At the HSE06@PBE level, a (010)-oriented surface of orthorhombic ordered Ge<sub>0.75</sub>Si<sub>0.25</sub> [Imm2, orthorhombic] (19.6 Å film, hydrogen-capped) shows an EA of 3.55 eV.